PBEsol run on Lu2PtCoC2 (Pmmm) (remark: doubtful) finished: ΔH_f = -0.50 eV atom⁻¹